formula  system  theory  remark  shortest distance from the molecule's Hf to an inhibitor's O [Å]  height of the precursor's Hf above the undisturbed layer's top heavy atom [Å]  net Bader charge of the adsorbed molecule [e]
amorphous Si3N4, surface groups: 4.3 NH2/nm² + 4.3 NH/nm²  tetrakis(dimethylamido)hafnium adsorbed on a full inhibitor layer of acetic acid (bound by AcOH + NH2* → C2H3O2* + NH3; 4.3 per nm²), less one molecule per cell,, 1.16 nm² supercell  r2SCAN+rVV10  one patch of a glass that a learned potential made; the slab has a lower form  2.36  1.8  0.02